Simulation summary

| formula | space group | case | functional | remark | m$_e$* [m_0] |
|---|---|---|---|---|---|
| Bi1 Li2 O6 Sb1 | R3, rhombohedral | - | DFT-PBEsol | - | 0.45 |
| ordered In$_{0.8}$Ga$_{0.2}$P | Imm2, orthorhombic | [001] axis strained uniaxially by -3.6% | DFT-PBEsol | - | 0.06 |
| Al3PAs2 | Imm2 | on the lattice of Ga3PAs2 | DFT (LDA) | doubtful | 0.33 |
| In3 O6 Sc1 | R3, rhombohedral | (0001)-plane biaxial strain: +0.8% | LAK | - | 0.29 |
| BiI3 | P-3 | +3.6% biaxial strain in the (0001) plane | PBE+D3(BJ) | - | 0.68 |
| Ba1 O2 S1 Ti1 | P4/mmm, tetragonal | - | DFT-r2SCAN | - | 0.43 |
| cubic Cs$_3$AlF$_6$ | Fm$\bar{3}$m, cubic | - | RPBE | - | 0.45 |
| tetragonal PbTiO3 | P4mm | - | mBJ | doubtful | 1.02 |
| Mg1 O3 Si1 | C2/m, monoclinic | (001)-plane biaxial strain: +4.5% | DFT-PBE | - | 0.44 |
| ordered HgCl$_{0.5}$I$_{0.5}$ | I4mm, tetragonal | - | DFT (LDA) | - | 0.27 |
| I2 O5 | P2$_1$/c, monoclinic | +3% biaxial (010) strain at constant perpendicular cell length | vdW-DF-C09 | - | 0.84 |
| ordered Si$_{0.5}$Ge$_{0.5}$ | R3m, rhombohedral | - | DFT-PBEsol | - | 0.27 |